First-principles data

With r2SCAN+rVV10, we obtain for the etch step (*Si)(*SiF)2SiF + F2(g) → (*SiF)2SiF2 + *SiF (F2 breaking the Si-Si back bond) on F-Si(110) surface with each top Si atom singly terminated (cell area 1.25 nm²) a change in perpendicular dipole moment per cell from the starting surface to the end of the step (positive towards the vacuum, any evolved gas removed) of -0.06 e Å.
With HSE06 hybrid DFT, we obtain for a vacancy of N in BN (F-43m) (net spin 0 μB at charge +1 and 1 μB at charge 0) (remark: such values missed their lab check) an emission FWHM at 0 K for hole capture in charge state 0 of 0.76 eV.
Calculations on substitutional scandium (ScC) in diamond (carbon) (charge 0, spin 1/2, about Cs symmetry, nucleus: C with 4 C at 1.52 to 1.54 Å, 3.63 Å from the atom with the most spin, mean of 2 alike) with r2SCAN on HSE06 geometries yield a spin-up minus spin-down electron count in the atom's Voronoi cell of 0.009 electrons.
With transition-state theory on HSE06-D3(BJ)//r2SCAN+rVV10 with a CCSD(T) cluster correction, we obtain for the reaction O-Si(SiCl3)Cl2* + H2O + NH3 → O-Si(SiCl3)Cl(OH)* + NH3·HCl (co-reactant's ligand exchange; following O-H* + Si2Cl6 → O-Si(SiCl3)Cl2* + HCl; the grafted Si is bonded to one O of the surface; SiCl3 = trichlorosilyl) on α-cristobalite SiO2(101) with 4.9 single silanols per nm² (1.63 nm² cell) (remark: r2SCAN+rVV10 missed its lab check on barriers; the products lie above the transition state) a lg(k/s⁻¹) for passage over the barrier from the adsorbed state at 100 °C of 8.9, a lg(k/s⁻¹) for passage over the barrier from the adsorbed state at 200 °C of 9.6, a lg(k/s⁻¹) for passage over the barrier from the adsorbed state at 300 °C of 10.1 and a lg(k/s⁻¹) for passage over the barrier from the adsorbed state at 400 °C of 10.4.
Calculations on the reaction Ge-Se + HF → Ge-F + H-Se of one molecule with one Ge-Se bond in non-crystalline GeSe<sub>2</sub> (at the top of the barrier, for one 2.56 Å bond picked for a low TS, first shell of attacked Ge: 2 Se, of leaving Se: 2 Ge, angle at that Se: 111°) with r2SCAN+rVV10 (remark: a learned potential made the glass; other bonds change too) yield an imag. freq. (rest of host fixed) of 9 cm⁻¹, an interatomic distance from the attacked Ge center to the leaving-group Se of 4.04 Å, a r(Ge_attacked–F_molecule) of 2.99 Å, a distance d(F–H) between the molecule's F and the H being transferred of 0.98 Å and a distance between the leaving Se and the transferred H of 2.03 Å.
With PBEsol on HSE06 geometries, we obtain for F on O's site next to F on O's site in MgO (Fm-3m) (charge +1, spin 1/2, about D2h symmetry, nucleus: O with 6 Mg at 2.10 Å, 4.77 Å from the atom with the most spin, mean of 2 alike) (remark: this charge is never the stable one) a ¹⁷O Fermi contact term of -19.2 MHz, an anisotropic part b of the ¹⁷O hyperfine interaction (A∥ = a<sub>iso</sub> + 2b) of -0.22 MHz, an oxygen-17 quadrupole coupling constant (QCC) of -0.35 MHz and a spin-up minus spin-down electron count in the atom's Voronoi cell of 0.004 electrons.
With r2SCAN on HSE06 geometries, we obtain for a nickel-for-aluminum substitution (NiAl) in sapphire (aluminium oxide) (charge -1, spin 1, about C3 symmetry, nucleus: Ni with 6 O at 1.98 to 2.07 Å, part of the defect and with the most spin) a spin-up minus spin-down electron count in the atom's Voronoi cell of 1.662 electrons.
Calculations on Pd on Ti's site in tetragonal SrTiO3 (I4/mcm) (charge -1, spin 1/2, about C1 symmetry, nucleus: Sr with 12 O at 2.56 to 2.90 Å, 3.39 Å from the atom with the most spin) with r2SCAN on HSE06 geometries (remark: some of the distortion may be the host's own; the sign means little, as η is near 1) yield a nuclear quadrupole coupling constant of ⁸⁷Sr of -12.8 MHz.
Calculations on Pd on Cd's site in Mg3CdTe4 (P-43m) (an ordered alloy, in the growth that favours it most, with chemical potentials relative to the elements of -0.45 eV for Pd and -0.74 eV for Cd) with r2SCAN+rVV10 with HSE06 band edges (remark: an unsure finite-size correction; not checked against measurements) yield a formation energy at the VBM for charge state +3 of 2.13 eV.
With r2SCAN meta-GGA, we obtain for a molybdenum–hydrogen defect pair (Mo<sub>W</sub>–H<sub>i</sub>) in tungstenite (tungsten disulphide) (P6<sub>3</sub>/mmc) (2H polytype, at the measured lattice, charge 0, Cs symmetry, local vibrational mode: the 2nd highest of 4, a bend or wag of H across its bond to S) a vibrational frequency in the harmonic approximation of 680 cm⁻¹, a harmonic wavenumber with deuterium substituted for the hydrogen atom of the defect of 493 cm⁻¹ and a harmonic vibrational wavenumber after ³²S → ³⁴S substitution of one S atom 1.40 Å from the H of the defect of 679 cm⁻¹.
With r2SCAN meta-GGA, we obtain for an iridium-for-gallium substitution (IrGa) in zinc-blende gallium(III) phosphide (M<sub>tot</sub> = 3 μ_B at q = -1, M<sub>tot</sub> = 2 μ_B at q = -2) (remark: the spin is unsure; from an extrapolated curve; such barriers missed their lab check, and real ones can be far lower) a classical barrier to electron trapping by the defect in charge state -1, from configuration-coordinate curves of 0.02 eV.
With HSE06 on r2SCAN+rVV10 geometries, we obtain for Ca:HfO<sub>2</sub> in the antipolar Pbca phase, 6.25 cation% Ca, with compensating V_O on 3.12% of O sites (coherent with the (111) plane of the polar phase at -2% biaxial strain, in its own most stable orientation, one SQS supercell (Hf<sub>30</sub>Ca<sub>2</sub>O<sub>62</sub>)) (remark: not checked against measurements) an energy relative to the polar orthorhombic Pca2_1 film of -24.8 meV per formula unit.